We ran r2SCAN+rVV10 on the reaction O-[C3H9Si]* + MoCl5 → O-MoCl4* + [C3H9Si]Cl at a full inhibitor layer of (dimethylamino)trimethylsilane (bound by SiMe3(NMe2) + H* → SiC3H9* + C2H7N; 2.8 per nm²) on amorphous SiO2 with 4.1 OH per nm² (1.45 nm² cell) (remark: one patch of a glass that a learned potential made; the slab has a lower form) and found that its Bader charge of the reacting O atom at the transition state is -1.39 e, its Bader charge of the reacting Si atom at the transition state is 2.85 e, its Bader charge of the reacting Mo atom at the transition state is 2.25 e and its Bader charge of the reacting Cl atom at the transition state is -0.50 e.